DFT results

compound  symmetry  system  theory  result
BaMgS2 (barium magnesium sulfide)  Pnma  (001) slab, 13.8 Å thin film  PBEsol  surface energy σ 0.58 J/m²
MgLaNi2Si2 (magnesium lanthanum nickel silicide)  P-3m1  neutral vacant La site, 24-atom simulation cell, with respect to the elemental phases  r²SCAN  E_f 4.40 eV
La4Fe4Si3Ge5  Cm  -  SevenNet-0 (machine-learned potential)  vt (polycrystal) 2.035 km/s; Debye temperature (elastic) 255.4 K
WMoSi2 (tungsten molybdenum silicide)  P4mm  Ta on the Mo site, 1 in every 8 substituted  HSE06  near-Fermi-level density of states (DOS, window half-width ≈ 0.4 eV) 0.250 states/eV per atom